DFT results

Crystal  Case  Method  Remark  q(EF = E_VBM), 4H-SiC [e]  Equilibrium defect charge with EF aligned to the bottom of the conduction band of 4H-SiC [e]
C on Si's site near the interface of nitrided SiO2 on the polar faces of 4H-SiC  1.1 Å into the 4H-SiC from interface 2, the C face, (000-1), of 4H-SiC against nitrided SiO2, at a site bonded to 2 C + 2 N  TASK  one site in one model; shallow levels aren't counted; includes a wider rearrangement of the stack; its rebonding leaves an atom further out short of a bond  2  -2